First-principles data

compound & case & functional & remark & lg(k/s⁻¹) for the reaction starting from the adsorbed state, 250 °C \\
\hline
clean copper (111) surface & reaction SiMe2(C2H4CF3)(NMe2) → SiMe2(C2H4CF3)* + NMe2* (SiMe2(C2H4CF3)(NMe2) = (dimethylamino)dimethyl(3,3,3-trifluoropropyl)silane), 0.88 nm² cell, gas at 10 Pa & transition-state theory on rev-vdW-DF2//r²SCAN+rVV10 & this method missed its lab check on sticking probabilities; crowded by its periodic images; with estimated vibrations & -3.3 \\